Computed values

## intermetallic LaPt6Ga4 in No. 187, Si_Ga center (9-fold site), 1-in-12 replacement
r²SCAN results
lattice constant a: 7.293 Å
length of lattice vector c: 3.981 Å
mean dopant–neighbour distance over the 9 closest atoms: 2.535 Å
relative change in volume per atom: -0.478 %

## Rh5Ge2Si in No. 55
r²SCAN results
lattice constant a: 5.451 Å
cell parameter along the b axis: 10.33 Å
length of lattice vector c: 3.923 Å